DFT-r2SCAN run on trigonal CuAmSe2 (P3m1) finished: wavelength of the dip in reflectivity = 540 nm, dip reflectivity R_dip = 19 %
DFT-r2SCAN run on tetragonal Ag2CuGeSe4 (I-4) finished: wavelength of the dip in reflectivity = 500 nm, dip reflectivity R_dip = 19 %
DFT-r2SCAN run on rhombohedral Sr2RhPdAl6 (R-3m) finished: wavelength of the dip in reflectivity = 650 nm, dip reflectivity R_dip = 51 %
DFT-r2SCAN run on cubic TiFe4Al (F-43m) finished: wavelength of the dip in reflectivity = 410 nm, dip reflectivity R_dip = 52 %
DFT-r2SCAN run on tetragonal Hf2Pd2Au2InAl (P-4m2) finished: wavelength of the dip in reflectivity = 400 nm, dip reflectivity R_dip = 38 %
DFT-r2SCAN run on tetragonal BaGa4Al3 (P4/mmm) finished: wavelength of the dip in reflectivity = 650 nm, dip reflectivity R_dip = 64 %
DFT-r2SCAN run on orthorhombic La3Pd2Zn2Ge4 (Immm) finished: wavelength of the dip in reflectivity = 670 nm, dip reflectivity R_dip = 45 %
DFT-r2SCAN run on LaCuGaAl2 (Imm2) finished: wavelength of the dip in reflectivity = 470 nm, dip reflectivity R_dip = 53 %
DFT-r2SCAN run on tetragonal La2MgAg (P4/mmm) finished: wavelength of the dip in reflectivity = 560 nm, dip reflectivity R_dip = 52 %
DFT-r2SCAN run on tetragonal Ca2Zn3Ga4Al (P-4m2) finished: wavelength of the dip in reflectivity = 480 nm, dip reflectivity R_dip = 53 %
DFT-r2SCAN run on BaLa2MgCo (P4/mmm) finished: wavelength of the dip in reflectivity = 560 nm, dip reflectivity R_dip = 53 %
DFT-r2SCAN run on YTaCo (P4/nmm) finished: wavelength of the dip in reflectivity = 520 nm, dip reflectivity R_dip = 44 %
DFT-r2SCAN run on cubic ScCoRuIn (F-43m) finished: wavelength of the dip in reflectivity = 460 nm, dip reflectivity R_dip = 37 %
DFT-r2SCAN run on cubic MgIr2Ga (Fm-3m) finished: wavelength of the dip in reflectivity = 710 nm, dip reflectivity R_dip = 37 %
DFT-r2SCAN run on rhombohedral BaMgAu4Sn2 (R-3m) finished: wavelength of the dip in reflectivity = 500 nm, dip reflectivity R_dip = 58 %
r²SCAN+U run on cubic YNi4Au3O12 (Im-3) finished: wavelength of the dip in reflectivity = 660 nm, dip reflectivity R_dip = 14 %
DFT-r2SCAN run on TaRhPtCu (I-4m2) finished: wavelength of the dip in reflectivity = 580 nm, dip reflectivity R_dip = 50 %
DFT-r2SCAN run on RhZn7 (Fm-3m) finished: wavelength of the dip in reflectivity = 450 nm, dip reflectivity R_dip = 56 %
DFT-r2SCAN run on tetragonal Ti2Pd3Ag (P4/mmm) finished: wavelength of the dip in reflectivity = 470 nm, dip reflectivity R_dip = 40 %
r²SCAN+rVV10 run on monoclinic Sc6SnSb5 (C2/m) finished: wavelength of the dip in reflectivity = 560 nm, dip reflectivity R_dip = 42 %
DFT-r2SCAN run on L12 ThIn3 finished: wavelength of the dip in reflectivity = 650 nm, dip reflectivity R_dip = 66 %
DFT-r2SCAN run on rhombohedral Y3Pt7Au2 (R-3m) finished: wavelength of the dip in reflectivity = 660 nm, dip reflectivity R_dip = 59 %
DFT-r2SCAN run on monoclinic Ba3Pd4As4 (C2/m) finished: wavelength of the dip in reflectivity = 450 nm, dip reflectivity R_dip = 29 %
DFT-r2SCAN run on monoclinic AgPdO(AsO4) (C2/c) finished: wavelength of the dip in reflectivity = 460 nm, dip reflectivity R_dip = 19 %